First-principles data

Formula	Space group	System	Theory	Remark	Result
Ir(111) slab with a p(2×2) array of O adatoms in threefold fcc positions (¼ monolayer)	-	C atom (bonded to H and 2 O) of intact adsorbed HCOOH, coverage 0.98 per nm²	PBEsol ΔSCF on r²SCAN+rVV10 geometries	not checked against measurements	C 1s binding energy shift vs. gaseous HCOOH (reference C bonded to H and 2 O) after adding the work function of the surface without the adsorbate -2.43 eV
hydroxylated m-ZrO$_2$(-111) with 4.5 bridging OH/nm²	-	reaction Mo(MeCp)(CO)2(NO) → Mo(MeCp)(CO)(NO)* + CO (Mo(MeCp)(CO)2(NO) = dicarbonyl(methylcyclopentadienyl)(nitrosyl)molybdenum), 1.33 nm² cell	r²SCAN+rVV10	-	Mo-O distance of the bond formed in the reaction, in the product geometry 2.13 Å
clean GaN(000-1)-2×2 with Ga adatoms	-	neutral Zn atom on Ga's site, 1.05 nm² cell	r²SCAN+rVV10	this method missed its lab check; may include the trapping of the dopant's carrier; the polar slab has an unscreened field	segregation energy from the sixth atomic layer to an adatom's place (negative if favourable) -1.83 eV; segregation energy from the 6th to the 2nd atomic layer, negative if favorable -0.97 eV; ΔE$_{seg}$ (L6 → L4), <0 favourable -0.20 eV
Sn_i in amorphous Al$_2$O$_3$	-	charge +1, Fermi level at mid-gap, mean over cells' lowest sites	PBEsol on r²SCAN geometries	not checked against measurements; a learned potential made the glass	solution energy relative to bulk Sn 2.17 eV; solution energy (atomic Sn reference) -1.39 eV
SiO$_2$(101) surface (α-cristobalite) bearing 4.9 OH/nm² as single silanols	-	reaction O-H* + AlCl3 → O-AlCl2* + HCl (first ligand exchange), 1.63 nm² cell	transition-state theory on ωB97M-V//r²SCAN+rVV10 with a CCSD(T) cluster correction	r2SCAN+rVV10 missed its lab check on barriers; a lower path may exist	log10 k$_{ads}$→TS (k in s⁻¹) at 100 °C 3.5; log10 k$_{ads}$→TS (k in s⁻¹) at 200 °C 5.3; log10 k$_{ads}$→TS (k in s⁻¹) at 300 °C 6.4; log10 k$_{ads}$→TS (k in s⁻¹) at 400 °C 7.3
amorphous TiO$_2$ with 4.1 OH per 100 Å² of surface	-	reaction Ru(tmm)(CO)3 → Ru(tmm)(CO)2* + CO (Ru(tmm)(CO)3 = tricarbonyl(trimethylenemethane)ruthenium) at a full inhibitor layer of butanethiol (bound by BuSH + OH* → C4H9S* + H2O; 2.7 per nm²), 1.46 nm² cell, gas at 10 Pa	transition-state theory on rev-vdW-DF2//r²SCAN+rVV10	not checked against measurements; one patch of a glass that a learned potential made; with estimated vibrations	log10 of the net rate per site in s⁻¹ at 150 °C, ignoring competing reactions -18.6; log10 of the net rate per site in s⁻¹ at 250 °C, ignoring competing reactions -15.2; log10 of the net rate per site in s⁻¹ at 350 °C, ignoring competing reactions -12.9
adsorbate-free Si(001)-2×1 with one P atom on the nearest crystallographically similar top site not bonded to the site	-	reaction SiH3CH3(g) → SiH2CH3* + H* (dissociative adsorption) at the two atoms of one dimer (bare Si and bare Si), 2.36 nm² cell	RPBE//r²SCAN+rVV10	not checked against measurements	adsorption energy before reaction (negative if bound) 0.06 eV; energy of the product relative to the separated reactants -1.75 eV
wurtzite GaN doped with 25% Gd on the cation sites	-	stress-free, one quasi-random Ga36Gd12N48 cell	HSE06 hybrid DFT	not checked against measurements	a-axis lattice parameter 3.358 Å; c 5.313 Å
reduced-density amorphous InGaZnO$_4$ (ρ = 4.75 g cm⁻³)	-	24 Ga atoms, defect-free, quenched sample 7	r2SCAN meta-GGA	such values missed their lab check; a learned potential made the glass	average magnitude of the ⁷¹Ga quadrupole coupling constant C_Q over all Ga atoms 17.0 MHz; magnitude of the ⁷¹Ga quadrupole coupling constant C_Q averaged over the 18 atoms with 4 O nearest neighbors 17.5 MHz; magnitude of the ⁷¹Ga quadrupole coupling constant C_Q averaged over the 6 atoms with 5 O nearest neighbors 15.5 MHz
bare (110) face of RuAl	-	O atom (bonded to Mo, and to Al and Ru of the surface) of intact adsorbed MoO2Cl2, coverage 1.00 per nm²	r²SCAN on r²SCAN+rVV10 geometries	partly dissociated, with a bond stretched by over 18%; at best metastable, as a reacted form is lower	ground-state q$_{Bader}$(O) -1.21 e; final-state Bader charge of O, including the core-hole charge -0.81 e; Bader electron gain ΔN of the adsorbate in response to core ionization (overestimates the transferred charge) 0.71
wurtzite zinc oxide	P6$_3$mc, No. 186	Mn$_{\mathrm{i}}$	HSE06 hybrid DFT	a lower state may be missing; less sure for a partly filled d or f shell; the host's gap may be too narrow; this method missed its lab check	(3+/2+) level relative to the valence band maximum 0.38 eV; (3+/2+) level's depth below the conduction band minimum 2.17 eV
atomic F on the mixed Al/Rh-terminated RhAl(110) surface	-	-	detailed balance with unit sticking on rev-vdW-DF2	this method missed its lab check on binding energies	log10 k$_{des}$(200 °C) in s⁻¹ -35.9; log10 k$_{des}$(300 °C) in s⁻¹ -27.2; log10 k$_{des}$(400 °C) in s⁻¹ -21.1
amorphous indium gallium zinc oxide with an atomic ratio of In:Ga:Zn = 2:1:2	-	O atom (bonded to 3 In; 3.98 Å from the defect) at an O vacancy (charge 0; the missing O was bonded to 3 In and 1 Ga; nearest metals Ga at 1.8 Å, In at 2.0 Å, In at 2.4 Å, In at 2.5 Å and Ga at 3.5 Å)	LAK on r²SCAN geometries	such values missed their lab check; a learned potential made the glass	¹⁷O NMR quadrupolar coupling parameter C_Q 5.75 MHz
F solute at the Σ5(310)[001] STGB in bcc Mo	-	one solute atom per 0.78 nm²	r2SCAN meta-GGA	only its sign was checked against measurements	change in ideal work of separation per segregant atom, Rice-Wang thermodynamic model, segregant remaining at its as-fractured site (negative if embrittling) -3.34 eV; change in work of separation per unit area (solute left in its as-cleaved position) -0.68 J/m^2
β-Si$_3$N$_4$(0001) surface terminated with 6.0 NH$_2$ and 6.0 NH per nm²	-	band of the less bonded N-H stretch of hydrogen-bonded NH2 bonded to Mo and Si (one mode per cell) at the reacting site after the step Mo(CO)6 → Mo(CO)5* + CO, 1.5 nm² cell	rev-vdW-DF2	the product may have lower forms	mean length of the bonds involved in the stretch 1.031 Å
(11-20)-plane 180° domain wall of wz-Zn$_{0.667}$Mg$_{0.333}$O	-	the armchair inversion boundary, one random arrangement of 240 sites	HSE06 on r²SCAN+rVV10 geometries	not checked against measurements	domain wall energy 153 mJ/m²; average barrier to domain-wall displacement by one step with the wall constrained to stay planar 120 mJ/m²
amorphous indium gallium zinc oxide with an atomic ratio of In:Ga:Zn = 2:3:1	-	Ga atom (bonded to 5 O at 1.86 to 2.13 Å), defect-free, quenched sample 1	LAK on r²SCAN geometries	such values missed their lab check; a learned potential made the glass	⁷¹Ga C_Q -21.3 MHz
chlorinated monoclinic HfO2(-111), with 9.2 Cl per nm²	-	reaction Hf* + 4 Cl* + H(Me2amd)(g) → Hf vacancy + HfCl3(Me2amd)(g) + HCl(g) (Me2amd = N,N'-dimethylacetamidinate) at a top Hf atom (originally bonded to 4 O and 3 Cl), 1.31 nm² cell	ωB97M-V//r²SCAN+rVV10	r2SCAN+rVV10 missed its lab check on which materials etch; includes the strain of a crowded layer; may include a rearrangement of the surface	net reaction energy per atom removed 1.64 eV
beta-gallium oxide	-	Li$_{\mathrm{Ga}}$, charge -2, on the Ga site with 6 O at 1.94 to 2.07 Å, atom: Ga with 6 O at 1.87 to 2.16 Å, 3.0 Å from the defect	r²SCAN ΔSCF	such values missed their lab check, which had only other elements	Ga 2p binding energy shift with respect to the corresponding site in the pristine bulk -0.98 eV; Ga 2p binding energy minus its site-averaged value in the defect-free lattice -1.02 eV; Ga 2p BE shift due to initial-state effects, relative to the same lattice site in the pristine bulk -0.98 eV; final-state relaxation contribution to the Ga 2p BE shift from the perfect-lattice value at the same site 0.00 eV
the reaction Rh(Me-amd)* + O* → Rh* + CH3NC(CH3)(O)NCH3* on Rh(111)	-	Me-amd: N,N'-dimethylacetamidinate	optB88-vdW//rev-vdW-DF2	this method puts whole depositions too far uphill	Δ$_r$E for separately adsorbed species 1.09 eV
gaseous gallium trifluoride (GaF3)	-	Ga atom (bonded to 3 F), isolated molecule	r²SCAN+rVV10	-	internuclear distance of the gallium-fluorine bond 1.72 Å
cubic Pt$_2$ZrIn	Fm-3m, No. 225	r2SCAN structure	HSE06 + Boltzmann transport with a constant mean free path	not checked against measurements; the lattice has imaginary phonons at 295 K in one or more functionals	three-axis average of the transverse orbital MR at a field-mean free path product of 100 T nm 1.5 %; three-axis average of the transverse orbital MR at a field-mean free path product of 1000 T nm 46 %; longitudinal orbital magnetoresistance Δρ/ρ at Bℓ = 100 T nm, averaged over three axes 0.95 %; longitudinal orbital magnetoresistance Δρ/ρ at Bℓ = 1000 T nm, averaged over three axes 17 %
AlN(10-10) passivated with one NH$_2$ group on every outermost Al and one H atom on every outermost N	-	band of the rock of NH2 bonded to Al (mixed with the Al-N stretch of NH2 bonded to Al; motion of the slab's own bonds; 7 modes per cell) at the reacting site before the step N-H* + HfCl4 → N-HfCl3* + HCl, 0.9 nm² cell	r²SCAN+rVV10	-	harmonic wave number of the lowest-energy mode in the band 726 cm-1; harmonic wavenumber of the highest mode in the band 754 cm-1; harmonic frequency (E ⊥ surface) 743 cm-1; ν̃_harm for in-plane polarised light 731 cm-1
C	Fd-3m	Cl on C's site	r²SCAN with HSE06 band edges	the host's gap may be too narrow	(+/0) level relative to the valence band maximum 2.62 eV; donor ionization energy (+/0) 2.67 eV; acceptor ionization energy (0/-) 3.75 eV; (0/-) level's depth below the conduction band minimum 1.55 eV
diamond-cubic germanium	Fd-3m, No. 227	(N$_{\mathrm{Ge}}$–Va$_{\mathrm{Ge}}$) defect complex, net spin 1 μB at charge 0 and 0 μB at charge -1	HISS	the spin is unsure; a lower electronic state was found; such values missed their lab check	vertical emission energy for radiative capture of an electron by the defect in charge state 0 0.41 eV; vertical electron photoionization energy of the defect in charge state -1 0.88 eV; vertical optical emission energy, defect to valence band, charge -1 before capture 0.18 eV; vertical photoionization energy for hole emission from charge state 0 0.65 eV
Si$_{40}$C$_{44}$H$_{60}$ model of a-SiC:H at 42 at% H	-	reaction Si-C + H2 → Si-H + H-C of one molecule with one Si-C bond, at one 1.88 Å bond picked as typical, with the attacked Si bonded to 4 C, and the leaving C to 2 H and 2 Si at angles of 107°, 108° and 111° to the bond	r²SCAN+rVV10	barely checked against measurements; the glass is a bond-switching model; other bonds change too; probably about 0.2 eV too low, to judge by coupled cluster on molecules	saddle-point energy (isolated molecule + pristine glass taken as zero) 2.73 eV; ΔE‡ relative to the molecule's lowest minimum beside the bond 2.82 eV
neutral Mg atom interacting with a neutral Cd atom in vacuum	-	lowest electronic state found, spin-unrestricted	scalar-relativistic ωB97M-V	unlike r2SCAN's	net number of unpaired spins at a separation of 0.45 Å 0.00; net number of unpaired spins at a separation of 0.8 Å 0.00; net number of unpaired spins at a separation of 1.5 Å 0.00; net number of unpaired spins at a separation of 1.6 Å 0.00
reaction Ru(EtCp)* + O* → Ru(cyclo[C(CH2CH2)CHCHCHCH])* + OH* on Ru(10-11)	-	-	harmonic transition-state theory on r²SCAN+rVV10//rev-vdW-DF2	the same calculation in rev-vdW-DF2 missed its lab check on barriers	log10 of the forward rate constant in s⁻¹ at 200 °C, per site at unit coverages -2.9; log10 of the forward rate constant in s⁻¹ at 300 °C, per site at unit coverages -0.3; log10 of the forward rate constant in s⁻¹ at 400 °C, per site at unit coverages 1.5; log10 of the reverse rate constant in s⁻¹ at 300 °C, per site at unit coverages 2.3
amorphous indium gallium zinc oxide with an atomic ratio of In:Ga:Zn = 2:1:1	-	O atom (of a hydroxyl; neighbours In at 2.13 Å (which has 6 O), In at 2.18 Å (6 O), In at 2.51 Å (5 O); H at 1.004 Å; 1.0 Å from the defect) at interstitial H (charge -1; as a hydroxyl; nearest metals In at 2.8 Å, In at 2.8 Å, In at 2.9 Å, In at 3.0 Å and In at 3.1 Å)	r2SCAN meta-GGA	not checked against measurements; a learned potential made the glass; it may ionize in a larger cell; metals trap two of the electrons, and in HSE06 such forms are almost never as stable as charge +1; includes a lasting rearrangement of the glass; without the cell's charged background, about 0.2 eV higher per unit of positive charge; with the core hole its sign may differ	ΔE$_B$(O 1s, initial state) with respect to the pristine-film O average 0.27 eV; change in the atom's initial-state O 1s binding energy on introducing the defect -0.02 eV
CH$_3$C(O)CHC(O)CO on Cu(111)	-	-	rev-vdW-DF2	this method missed its lab check	formation energy taking CH$_4$(g), H$_2$O(g) and H$_2$(g) as reference states 7.47 eV
the gas-phase reaction SiBr3CH3 → SiBr2CH2 + HBr	-	-	transition-state theory on PBE0-D3(BJ) with Lindemann falloff	the same calculation in ωB97M-V missed its lab check on main-group rates; the saddle lies below the separated products	log10 of the rate constant in s⁻¹ at 300 °C in 100 Pa of N$_2$ -14.5
single Cu adatom on monolayer MoS2 under 1.5% of biaxial tension	-	-	HSE06+D3(BJ)//r²SCAN+rVV10	the same calculation in r2SCAN+rVV10 missed its lab check on metal adatoms	E$_{ad}$, free-atom reference (negative for exothermic adsorption) -1.625 eV